According to HSE06 hybrid DFT, nitrogen substituting for oxygen near the interface of amorphous HfO2 on amorphous InGa3Zn2O8 (at a depth of 1.1 Å in amorphous HfO2 from interface 1, 3-fold coordinated by Hf) (remark: one site in one model) has a net spin moment (charge state +5) of 0.00 μB, a length of the N atom's shortest bond, to O (charge state +5) of 1.201 Å and an intrinsic atomic orbital (IAO) charge of the N atom (charge state +5) of 0.37 e.
At the HSE06 hybrid DFT level, V_O with added H near the a-ZrO2/a-Al2O3 interface (0.6 Å deep in a-ZrO2, measured from interface 1) (remark: one site in one model; the passivant doesn't stay bonded at the defect; its depth differs with its charge) shows a net spin moment (charge state +2) of 1 μB, a length of the H atom's shortest bond, to O (charge state +2) of 0.968 Å, an intrinsic atomic orbital (IAO) charge of the H atom (charge state +2) of 0.35 e and a largest Hirshfeld spin of one atom, on Zr (charge state +2) of 0.56 μB.
According to HSE06 hybrid DFT, Si on Ga's site with added H near the interface of pseudomorphic Al0.25Ga0.75N on GaN(0001) (4.2 Å into the Al0.25Ga0.75N from interface 1, the Ga face, (0001), of GaN against Al0.25Ga0.75N) (remark: one site in one model; the passivant doesn't stay bonded at the defect) has a net spin moment (charge state +1) of 1 μB and a largest Hirshfeld spin of one atom, on Ga (charge state +1) of 0.31 μB.
According to HSE06 hybrid DFT, V_O with added N near the a-SiO2/a-InGaZnO4 interface (1.3 Å deep in a-InGaZnO4, measured from interface 1) (remark: one site in one model; the passivant doesn't stay bonded at the defect) has a net spin moment (charge state +5) of 0.00 μB, a length of the N atom's shortest bond, to O (charge state +5) of 1.172 Å and an intrinsic atomic orbital (IAO) charge of the N atom (charge state +5) of 0.33 e.
At the HSE06 hybrid DFT level, a missing O atom near the Si(001) interface with nitrided SiO2 (at a depth of 1.1 Å in amorphous SiO2 from interface 1, 2-fold coordinated by Si) (remark: one site in one model) shows a net spin moment (charge state +1) of 1 μB, a shortest distance across the vacancy, Si-Si (charge state +1) of 4.48 Å and a largest Hirshfeld spin of one atom, on Si (charge state +1) of 0.64 μB.
According to HSE06 hybrid DFT, a •N≡Si2Al dangling bond with an added H, near the interface of Si3N4 on polar-face Al0.25Ga0.75N (1.1 Å deep in a-Si3N4 beyond interface no. 1 (metal-polar Al0.25Ga0.75N(0001))) (remark: one site in one model) has a net spin moment (charge state 0) of 0.00 μB.
According to HSE06 hybrid DFT, a missing oxygen atom with 2 added hydrogen atoms near the interface of Al2O3 with the cation-terminated In0.5Ga0.5As(001) substrate (depth 0.1 Å in In0.5Ga0.5As from interface 1, upper cation-terminated In0.5Ga0.5As(001)/Al2O3 interface) (remark: one site in one model) has a net spin moment (charge state 0) of 0.00 μB.
At the HSE06 hybrid DFT level, a V_O–H pair near the orthorhombic Hf0.5Zr0.5O2(100)/amorphous SiO2 heterointerface (depth into orthorhombic Hf0.5Zr0.5O2 from interface 2: 1.8 Å) (remark: one site in one model; the passivant doesn't stay bonded at the defect; its depth differs with its charge) shows a net spin moment (charge state +2) of 1 μB, a length of the H atom's shortest bond, to O (charge state +2) of 0.965 Å, an intrinsic atomic orbital (IAO) charge of the H atom (charge state +2) of 0.42 e and a largest Hirshfeld spin of one atom, on Zr (charge state +2) of 0.33 μB.
At the HSE06 hybrid DFT level, interstitial In near the interface of amorphous Al2O3 on amorphous InGaZn4O7 (0.7 Å into the amorphous InGaZn4O7 from interface 2, bonded to 5 O at charge +3, bonded to 5 O at charge +1) (remark: one site in one model; the defect moves or rebonds away from this site) shows a net spin moment (charge state +1) of 0.00 μB, a length of the In atom's shortest bond, to O (charge state +1) of 2.109 Å and an intrinsic atomic orbital (IAO) charge of the In atom (charge state +1) of 1.15 e.
According to HSE06 hybrid DFT, nitrogen substituting for oxygen near the interface of amorphous Al2O3 on amorphous InGa3Zn2O8 (z = 1.1 Å into a-InGa3Zn2O8 (z = 0 at interface 1), bonding neighbors: 2 Ga, 1 In) (remark: one site in one model) has a net spin moment (charge state +2) of 1 μB, a length of the N atom's shortest bond, to O (charge state +2) of 1.335 Å, an intrinsic atomic orbital (IAO) charge of the N atom (charge state +2) of -0.28 e and a largest Hirshfeld spin of one atom, on N (charge state +2) of 0.62 μB.
According to HSE06 hybrid DFT, Ga_i near the a-HfO2/a-InGaZn4O7 interface (6.8 Å into the amorphous InGaZn4O7 from interface 1, bonded to 5 O at charge +3) (remark: one site in one model; the defect moves or rebonds away from this site) has a net spin moment (charge state +3) of 0.00 μB, a length of the Ga atom's shortest bond, to O (charge state +3) of 1.882 Å and an intrinsic atomic orbital (IAO) charge of the Ga atom (charge state +3) of 1.05 e.
According to HSE06 hybrid DFT, V_O near the a-La2O3/a-SiO2 interface (at a depth of 4.9 Å in amorphous La2O3 from interface 1, 4-fold coordinated by La) (remark: one site in one model) has a net spin moment (charge state +2) of 0.00 μB and a shortest distance across the vacancy, La-La (charge state +2) of 4.70 Å.